[DFT (r2SCAN)] MgAuZn2 in F-43m, (210) surface (remark: perhaps lowered by a distortion): surface energy = 0.79 J/m2